Calculations on a Si atom (in H3OSi; bonded to 2 H and O, and to 2 O of the surface) of the adsorbed product of the step O-SiH2(NHtBu)* + H2O → O-SiH2(OH)* + tBuNH2 (earlier: SiH2(NHtBu)2 binds at O-H and loses NHtBu as tBuNH2) on hydroxylated (1̄11) face of monoclinic-phase HfO₂ bearing 2.3 terminal and 2.3 bridging OH groups per square nanometer (adsorbed at an areal density of 0.76/nm²) with r2SCAN ΔSCF on r2SCAN+rVV10 geometries (remark: not checked against measurements; the product may have lower forms) yield a core-level Si 2p3/2 binding-energy shift (relative to Si bonded to 2 H and 2 N in gaseous SiH2(NHtBu)2) of 0.45 eV, an initial-state part of the Si 2p3/2 shift (relative to Si bonded to 2 H and 2 N in gaseous SiH2(NHtBu)2) of 1.56 eV and a final-state (screening) part of the Si 2p3/2 shift (relative to Si bonded to 2 H and 2 N in gaseous SiH2(NHtBu)2) of -1.11 eV. With PBEsol ΔSCF on r2SCAN+rVV10 geometries, we obtain for a Si atom (in H6NSi3; bonded to 2 H and N, and to N of the surface; Si-N 1.72 Å, Si-surface N 1.69 Å) of reacted trisilylamine (split into H6NSi3 (on N and Si) and 3 × H (on Si)) on clean β-Si₃N₄(0001) surface (adsorbed at an areal density of 0.67/nm²) (remark: not checked against measurements; the surface is metastable, as it has a lower form; other products may be lower) a shift in Si 2p3/2 binding energy from that of Si bonded to 3 H and N in SiH₃(NSi₂H₆) vapor of 0.63 eV. Calculations on a Si atom (in C8H20N2Si; bonded to 2 N, and to O and Ru of the surface) of reacted SiH2(NHtBu)2 (split into C8H20N2Si (on O and Ru) and 2 × H (on Ru)) on 0.25 ML O(hcp)/Ru(0001)-(2×2) (adsorbed at an areal density of 0.57/nm²) with r2SCAN ΔSCF on r2SCAN+rVV10 geometries (remark: not checked against measurements; other products may be lower) yield a core-level Si 2p3/2 binding-energy shift (relative to Si bonded to 2 H and 2 N in gaseous SiH2(NHtBu)2, after adding the adsorbate-free surface's work function) of -0.52 eV, an initial-state part of the Si 2p3/2 shift (relative to Si bonded to 2 H and 2 N in gaseous SiH2(NHtBu)2, after adding the adsorbate-free surface's work function) of 1.97 eV and a final-state (screening) part of the Si 2p3/2 shift (relative to Si bonded to 2 H and 2 N in gaseous SiH2(NHtBu)2, after adding the adsorbate-free surface's work function) of -2.49 eV. Calculations on a Si atom (in C6H18Cl2GeSbSi2; bonded to 3 C and Sb; one of 2 alike) of the adsorbed product of the step O-GeCl3* + Sb(SiMe3)3 → O-GeCl2(Sb(SiMe3)2)* + SiMe3Cl (earlier: GeCl4 binds at O-H and loses Cl as HCl) on α-cristobalite SiO2(101) with 4.9 single silanols per nm² (coverage 0.61 per nm²) with r2SCAN ΔSCF on r2SCAN+rVV10 geometries (remark: not checked against measurements; the product may have lower forms; less sure, as electrons probably drifted into a level that the hole pulls down) yield a core-level Si 2p3/2 binding-energy shift (relative to Si bonded to 3 C and Sb in gaseous Sb(SiMe3)3) of 0.31 eV and a final-state (screening) part of the Si 2p3/2 shift (relative to Si bonded to 3 C and Sb in gaseous Sb(SiMe3)3) of -0.51 eV. Calculations on a Si atom (bonded to 3 H and N, and to N of the surface) of intact adsorbed trisilylamine on bare cubic TaN(100), distorted (coverage 0.65 per nm²) with PBEsol ΔSCF on r2SCAN+rVV10 geometries (remark: not checked against measurements; the thin slab distorts; the surface is metastable, as it has a lower form; the slab is probably too thin, so it may be 0.4 eV off; at best metastable, as a reacted form is lower; a bond of the surface opens) yield a ΔBE(Si 2p3/2) vs. Si bonded to 3 H and N in SiH₃(NSi₂H₆)(g) (adsorbate-free surface work function added) of -1.86 eV. Calculations on a Si atom (in C3H9Si; bonded to 3 C, and to F of the surface) of reacted SiMe3Cl (split into C3H9Si (on F) and Cl (on Ga)) on fluorinated β-phase Ga₂O₃(010) with terminal and bridging F densities of 2.9 and 8.7 per nm² (adsorbed at an areal density of 0.73/nm²) with PBEsol ΔSCF on r2SCAN+rVV10 geometries (remark: not checked against measurements; the surface is metastable, as it has a lower form; other products may be lower) yield a Si 2p3/2 XPS chemical shift vs. Si bonded to 3 C and one Cl in gas-phase TMCS of 0.51 eV. With HSE06 ΔSCF on r2SCAN+rVV10 geometries, we obtain for a Si atom (bonded to N and 3 C) of intact adsorbed SiMe3(NMe2) on hydroxylated wurtzite ZnO(0001), with 5.6 bridging OH per nm² (coverage 0.92 per nm²) (remark: not checked against measurements; the slab has an unscreened polarization field; a bond of the surface opens) a Si 2p3/2 core-level shift (CLS) referenced to Si with one N and 3 C neighbors in the free SiMe3(NMe2) molecule of -0.96 eV.